Crystal  Space group  Theory  Total magnetic moment per atom [μB/atom]
CuAg2Co  Pmm2  WC  0.40
CrNi2P2O8  P21/c  DFT-r2SCAN  0.00